* InB₄N₄P in R3m, #160: DFT-PBEsol C33 445.4 GPa, C44 124.9 GPa, ν_H 0.286